First-principles data

## wurtzite aluminum nitride (No. 186), Mg interstitial, zero net charge
HSE06 hybrid DFT results
d<sub>NN</sub>(Mg–Al): 2.28 Å
radial force constant of the shortest Mg–Al pair: 10.8 eV/Å²
interatomic distance r between Mg and its 2nd–5th closest Al atoms: 2.47 Å
Mg–Al stretching force constant for the 2nd to 5th nearest Al atoms: 6.9 eV/Å²

## aluminum antimonide (No. 216), Mg interstitial, q = +2
DFT (PBEsol) results
nearest-neighbor Mg–Al distance (4 Al atoms): 2.85 Å
Mg–Al stretching force constant for the 4 nearest Al neighbors: 2.2 eV/Å²
nearest-neighbor Mg–Sb distance (6 Sb atoms): 3.08 Å
Mg–Sb stretching force constant for the 6 nearest Sb neighbors: 1.0 eV/Å²